Computed values

Task: estimate the DFT-r2SCAN result for the (100) surface of Cd5SeTe4 (I-4m2) (4.5 Å film).
Answer: ⟨dNN⟩ 2.715 angstrom, z_max − z_min of the slab's atomic positions 2.996 angstrom and minimum nearest-neighbour distance 2.578 angstrom

Task: estimate the DFT-r2SCAN result for orthorhombic CKNSe (010) (Pbcm, orthorhombic) (13.4 Å film).
Answer: ⟨dNN⟩ 1.760 angstrom, z_max − z_min of the slab's atomic positions 12.55 angstrom and minimum nearest-neighbour distance 1.177 angstrom

Task: estimate the DFT-PBEsol result for scheelite-type HoO₄V (001) (5.5 Å film).
Answer: ⟨dNN⟩ 1.796 angstrom, z_max − z_min of the slab's atomic positions 4.548 angstrom and minimum nearest-neighbour distance 1.682 angstrom

Task: estimate the DFT-r2SCAN result for the (010) surface of Sc4NS (C2/m) (10.0 Å film).
Answer: ⟨dNN⟩ 2.227 angstrom, z_max − z_min of the slab's atomic positions 8.988 angstrom and minimum nearest-neighbour distance 1.983 angstrom

Task: estimate the DFT-r2SCAN result for orthorhombic AuCaSr₂ (001) (Pnma, orthorhombic) (10.7 Å film).
Answer: ⟨dNN⟩ 3.070 angstrom, z_max − z_min of the slab's atomic positions 9.647 angstrom and minimum nearest-neighbour distance 2.819 angstrom

Q: What does DFT-r2SCAN give for monoclinic C₂Nb₂V (001) (C2/m, monoclinic) (22.1 Å film)?
A: The ⟨dNN⟩ is 2.030 angstrom, the z_max − z_min of the slab's atomic positions is 20.74 angstrom and the minimum nearest-neighbour distance is 1.856 angstrom.

Q: What does DFT-r2SCAN give for monoclinic In₂PdSc (110) (C2/m, monoclinic) (11.2 Å film)?
A: The ⟨dNN⟩ is 2.847 angstrom, the z_max − z_min of the slab's atomic positions is 9.384 angstrom and the minimum nearest-neighbour distance is 2.671 angstrom.

Task: estimate the DFT-r2SCAN result for TiAs2-type HfSb₂ (010) (18.7 Å film).
Answer: ⟨dNN⟩ 2.933 angstrom, z_max − z_min of the slab's atomic positions 18.07 angstrom and minimum nearest-neighbour distance 2.887 angstrom

Q: What does DFT-r2SCAN give for orthorhombic Ca₂GeP₂ (100) (Cmc2₁, orthorhombic) (5.7 Å film)?
A: The ⟨dNN⟩ is 2.534 angstrom, the z_max − z_min of the slab's atomic positions is 4.122 angstrom and the minimum nearest-neighbour distance is 2.177 angstrom.

Task: estimate the DFT-PBEsol result for tetragonal InPu₂Rh₂ (100) (P4/mbm, tetragonal) (3.7 Å film).
Answer: ⟨dNN⟩ 2.623 angstrom, z_max − z_min of the slab's atomic positions 2.631 angstrom and minimum nearest-neighbour distance 2.581 angstrom

Q: What does DFT-r2SCAN give for orthorhombic Ag₅BaZn₂ (010) (Immm, orthorhombic) (3.8 Å film)?
A: The ⟨dNN⟩ is 2.726 angstrom, the z_max − z_min of the slab's atomic positions is 2.695 angstrom and the minimum nearest-neighbour distance is 2.548 angstrom.

Q: What does DFT-r2SCAN give for tetragonal Cu₃In (100) (I4/mmm, tetragonal) (3.8 Å film)?
A: The ⟨dNN⟩ is 2.528 angstrom, the z_max − z_min of the slab's atomic positions is 2.924 angstrom and the minimum nearest-neighbour distance is 2.479 angstrom.

Task: estimate the DFT-r2SCAN result for the (10-10) surface of ScNiSn (P-62m) (18.5 Å film).
Answer: ⟨dNN⟩ 2.656 angstrom, z_max − z_min of the slab's atomic positions 17.00 angstrom and minimum nearest-neighbour distance 2.565 angstrom

Q: What does DFT-r2SCAN give for tetragonal CdO₃Zn₂ (110) (I4/mmm, tetragonal) (6.7 Å film)?
A: The ⟨dNN⟩ is 2.115 angstrom, the z_max − z_min of the slab's atomic positions is 4.833 angstrom and the minimum nearest-neighbour distance is 2.037 angstrom.

Task: estimate the DFT-r2SCAN result for rhombohedral CoNiSn₄ (112̄0) (R3̄m, rhombohedral) (6.5 Å film).
Answer: ⟨dNN⟩ 2.611 angstrom, z_max − z_min of the slab's atomic positions 4.520 angstrom and minimum nearest-neighbour distance 2.558 angstrom

Q: What does DFT-HSE06 give for tetragonal Br₅CsRb₄ (110) (I4/mmm, tetragonal) (10.4 Å film)?
A: The ⟨dNN⟩ is 3.469 angstrom, the z_max − z_min of the slab's atomic positions is 7.335 angstrom and the minimum nearest-neighbour distance is 3.433 angstrom.

Q: What does DFT-HSE06 give for trigonal CrKS₂ (101̄0) (P3̄m1, trigonal) (9.3 Å film)?
A: The ⟨dNN⟩ is 2.540 angstrom, the z_max − z_min of the slab's atomic positions is 8.080 angstrom and the minimum nearest-neighbour distance is 2.300 angstrom.

Q: What does DFT-r2SCAN give for tetragonal CrCs₄Te₄ (110) (I4̄2m, tetragonal) (10.6 Å film)?
A: The ⟨dNN⟩ is 3.101 angstrom, the z_max − z_min of the slab's atomic positions is 9.856 angstrom and the minimum nearest-neighbour distance is 2.513 angstrom.

Task: estimate the DFT-r2SCAN result for trigonal CuMg₆Pd₂ (112̄0) (P3̄m1, trigonal) (6.9 Å film).
Answer: ⟨dNN⟩ 2.647 angstrom, z_max − z_min of the slab's atomic positions 5.271 angstrom and minimum nearest-neighbour distance 2.539 angstrom

Task: estimate the DFT-r2SCAN result for tetragonal Ni₃TiZn₂ (101) (P4/mmm, tetragonal) (10.5 Å film).
Answer: ⟨dNN⟩ 2.458 angstrom, z_max − z_min of the slab's atomic positions 9.598 angstrom and minimum nearest-neighbour distance 2.385 angstrom

Task: estimate the DFT-r2SCAN result for tetragonal AgCa₅Pd₄ (110) (P4/mmm, tetragonal) (7.4 Å film).
Answer: ⟨dNN⟩ 2.967 angstrom, z_max − z_min of the slab's atomic positions 5.173 angstrom and minimum nearest-neighbour distance 2.845 angstrom

Task: estimate the DFT-r2SCAN result for monoclinic Pt₂SnSr₂ (100) (C2/c, monoclinic) (9.8 Å film).
Answer: ⟨dNN⟩ 2.847 angstrom, z_max − z_min of the slab's atomic positions 8.395 angstrom and minimum nearest-neighbour distance 2.673 angstrom

Q: What does DFT-r2SCAN give for trigonal Al₂NiPd₃Zr₂ (112̄0) (P3m1, trigonal) (6.3 Å film)?
A: The ⟨dNN⟩ is 2.544 angstrom, the z_max − z_min of the slab's atomic positions is 4.305 angstrom and the minimum nearest-neighbour distance is 2.408 angstrom.

Task: estimate the DFT-r2SCAN result for the (110) surface of Sc4PdIn3 (P4/mmm) (11.6 Å film).
Answer: ⟨dNN⟩ 2.963 angstrom, z_max − z_min of the slab's atomic positions 9.465 angstrom and minimum nearest-neighbour distance 2.619 angstrom

Task: estimate the DFT-HSE06 result for the (100) surface of AgCd2AlSe4 (I-42m) (15.0 Å film).
Answer: ⟨dNN⟩ 2.468 angstrom, z_max − z_min of the slab's atomic positions 15.44 angstrom and minimum nearest-neighbour distance 2.331 angstrom

Q: What does DFT-r2SCAN give for tetragonal BiGaHf₂Ni₂ (010) (I4̄2d, tetragonal) (8.5 Å film)?
A: The ⟨dNN⟩ is 2.491 angstrom, the z_max − z_min of the slab's atomic positions is 7.156 angstrom and the minimum nearest-neighbour distance is 2.450 angstrom.

Q: What does DFT-r2SCAN give for tetragonal Ag₂AsSbSr (100) (P4/nmm, tetragonal) (11.5 Å film)?
A: The ⟨dNN⟩ is 2.833 angstrom, the z_max − z_min of the slab's atomic positions is 9.803 angstrom and the minimum nearest-neighbour distance is 2.614 angstrom.

Q: What does DFT-r2SCAN give for rhombohedral Ni₉W₄ (101̄1) (R3̄m, rhombohedral) (11.8 Å film)?
A: The ⟨dNN⟩ is 2.384 angstrom, the z_max − z_min of the slab's atomic positions is 11.28 angstrom and the minimum nearest-neighbour distance is 2.276 angstrom.

Q: What does DFT-r2SCAN give for hexagonal CN₂VW₂ (112̄0) (P6̄m2, hexagonal) (8.5 Å film)?
A: The ⟨dNN⟩ is 2.059 angstrom, the z_max − z_min of the slab's atomic positions is 7.048 angstrom and the minimum nearest-neighbour distance is 1.925 angstrom.

Task: estimate the DFT-r2SCAN result for the (110) surface of Ta5Mo3 (P4/mmm) (9.1 Å film).
Answer: ⟨dNN⟩ 2.696 angstrom, z_max − z_min of the slab's atomic positions 6.771 angstrom and minimum nearest-neighbour distance 2.656 angstrom

Task: estimate the DFT-r2SCAN result for the (110) surface of Ru4Pt3 (I4/mmm) (3.8 Å film).
Answer: ⟨dNN⟩ 2.519 angstrom, z_max − z_min of the slab's atomic positions 1.997 angstrom and minimum nearest-neighbour distance 2.433 angstrom

Q: What does DFT-r2SCAN give for the (110) surface of ZrTiPdIn (P4mm) (6.4 Å film)?
A: The ⟨dNN⟩ is 2.758 angstrom, the z_max − z_min of the slab's atomic positions is 4.692 angstrom and the minimum nearest-neighbour distance is 2.565 angstrom.